Computed values

At the r2SCAN+rVV10 level, a C atom (bonded to 2 O and C) of intact adsorbed acetic acid on uncovered (100) face of copper (adsorbed at a surface density of 0.99 × 10¹⁴ per cm²) shows a length of the shortest carbon–oxygen bond of 1.23 Å, a longest C–O bond length of 1.32 Å, a carbon–carbon bond length of 1.49 Å and a vertical distance above the highest heavy atom of the adsorbate-free surface of 3.1 Å.